Calculated properties

r2SCAN run on amorphous In-Ga-Zn-O (In:Ga:Zn = 2:3:1), O atom (bonded to 2 Ga and 1 Zn; 2.65 Å from the defect) at an O vacancy (charge +2; the missing O was bonded to 1 In, 2 Ga and 1 Zn; nearest metals Zn at 2.2 Å, Ga at 2.3 Å, Ga at 2.3 Å, In at 2.5 Å and Ga at 3.3 Å) (remark: not checked against measurements; a learned potential made the glass; includes a lasting rearrangement of the glass; without the cell's charged background, about 0.2 eV higher per unit of positive charge; with the core hole its sign may differ) finished: initial-state O 1s binding energy relative to the average for oxygen in the defect-free film = 0.62 eV, O 1s BE shift (initial state only, same atom, defective minus pristine) = 0.52 eV
DD-PBE0 on HSE06 geometries run on 4H-carborundum, Oᵢ–Be_Si pair, 4H polytype, charge -1, spin 1/2, on the quasi-cubic site of Si, about Cs symmetry, nucleus: C with 4 Si at 1.86 to 1.90 Å, 2.83 Å from the atom with the most spin, mean of 2 alike finished: ¹³C isotropic hyperfine parameter a_iso = 17.4 MHz, anisotropic ¹³C HFC A_aniso (A∥ = A_iso + 2A_aniso) = 2.98 MHz, atomic spin population (Voronoi partitioning) = 0.028 electrons
r2SCAN+rVV10 run on amorphous-phase GeSe₂, reaction Ge-Se + HF → Ge-F + H-Se of one molecule with one Ge-Se bond, at one 2.41 Å bond picked as typical, with the attacked Ge bonded to 4 Se, and the leaving Se to 2 Ge at an angle of 103° to the bond, in the product (remark: a learned potential made the glass) finished: distance between the attacked Ge and the leaving Se = 3.99 Å, Ge(attacked)–F(molecule) distance = 1.80 Å, d(F_molecule–H_transferred) = 4.11 Å, Se(leaving)–H(transferred) distance = 1.48 Å
r2SCAN run on InGaZnO₄ with an amorphous structure, Ga atom (bonded to 6 O; 3.90 Å from the defect) at an O vacancy with one H 2.6 Å away (charge -1; as H on metal; the missing O was bonded to 1 In, 1 Ga and 1 Zn; the metals nearest to the vacant site are In at 1.5 Å, Ga at 1.6 Å, Ga at 2.6 Å, Ga at 3.5 Å and Ga at 3.6 Å) (remark: not checked against measurements; a learned potential made the glass; the structure isn't a minimum in HSE06; metals trap two of the electrons, and in HSE06 such forms are almost never as stable as charge +1; without the cell's charged background, about 0.2 eV higher per unit of positive charge; with the core hole its sign may differ) finished: initial-state Ga 1s binding energy relative to the average for gallium in the defect-free film = -0.28 eV, Ga 1s BE shift (initial state only, same atom, defective minus pristine) = -0.01 eV
r2SCAN run on an N dangling bond (backed by three Ga) with S in place of the N near the interface of SiO2 on the polar faces of Al0.25Ga0.75N, 1.1 Å into the Al0.25Ga0.75N from interface 2, the N face, (000-1), of Al0.25Ga0.75N against SiO2 (remark: one site in one model; shallow levels aren't counted; the defect moves or rebonds away from this site) finished: thermodynamically stable charge state for E_F at the Al₀.₂₅Ga₀.₇₅N valence band maximum = 2 e, stable charge state at the CBM of Al₀.₂₅Ga₀.₇₅N = 0.00 e
HSE06 run on monoclinic gallia, N_O–Ge_Ga pair, charge +1, spin 1/2, on the Ga site with 4 O at a mean 1.84 Å and the O site with 3 Ga at a mean 1.87 Å, about C1 symmetry, nucleus: O with 3 Ga at 1.84 to 1.94 Å, 2.93 Å from the atom with the most spin finished: isotropic ¹⁷O HFCC = -4.54 MHz, anisotropic ¹⁷O hyperfine coupling constant b (A∥ = a + 2b) = -4.91 MHz, electric quadrupole interaction constant eQV_zz/h of O-17 = 6.16 MHz, EFG asymmetry parameter η = 0.10, atomic spin population (Voronoi partitioning) = 0.026 electrons, s-orbital spin population in the atom's PAW sphere = 0.001 electrons
optB86b-vdW on r2SCAN geometries run on TiRu [Pm3̄m, no. 221], magnesium diffusing by the vacancy mechanism, on Ru's site, paired with a vacancy of Ru (remark: the same calculation in r2SCAN missed its lab check; an upper bound) finished: activation energy of diffusion at a fixed vacancy concentration = 3.99 eV
r2SCAN run on cassiterite (tin(IV) oxide), Cd_Sn, in its lowest form at each charge (remark: the supercell may bias an open shell's anisotropy; not checked against measurements) finished: minimum principal component of the elastic dipole tensor for q = 0 (positive = expansive) = 4.5 eV, middle principal value of the elastic dipole tensor P_ij at q = 0 (positive = expands the crystal) = 4.7 eV, largest principal value of the elastic dipole tensor in charge state 0 (positive for lattice expansion) = 7.8 eV
RPBE//r2SCAN+rVV10 run on α-cristobalite SiO₂(101) with single silanols (one OH per surface Si) at 4.9 per nm², reaction O-Zr(NEtMe)3* + OH → O-Zr(NEtMe)2(OH)* + NEtMe (ligand's substitution by a radical; following O-H* + Zr(NEtMe)4 → O-Zr(NEtMe)3* + HNEtMe; the grafted Zr is bonded to one O and one OH of the surface), 1.63 nm² cell (remark: not checked against measurements) finished: ΔE_rxn from the separated reactants to the separated products = -2.37 eV
r2SCAN on HSE06 geometries run on w-aluminium nitride, Ca_Al–Ca_Al pair, charge +1, spin 3/2, about C1 symmetry, nucleus: Al with 4 N at 1.86 to 1.90 Å, 3.92 Å from the atom with the most spin (remark: the ground state is unsure; the isotropic part lacks core polarization) finished: isotropic ²⁷Al HFCC = -8.81 MHz, axial part b of the aluminum-27 hyperfine interaction (A∥ = A_iso + 2b) = 0.18 MHz
rev-vdW-DF2 run on substitutional iridium impurity on a host site 3.9 Å below the stepped (101̄5) face of ruthenium (remark: this method missed its lab check on pure metals) finished: substitution energy E_sub (Ir on the Ru site, elemental solid reference states) = -0.21 eV
r2SCAN+rVV10 run on hexafluorobutadiene adsorbed on aminated monoclinic HfO2(001), with 3.8 bridging NH2 and 3.8 bridging OH per nm², coverage 0.95 per nm², intact (remark: the surface is metastable, as it has a lower form; at best metastable, as a reacted form is lower in r2SCAN+rVV10) finished: E_def,surf = 0.02 eV, adsorbate deformation energy = 0.03 eV, interaction energy of the deformed adsorbate and surface = -0.65 eV, nonlocal correlation contribution to the adsorption energy (dispersion) = -0.38 eV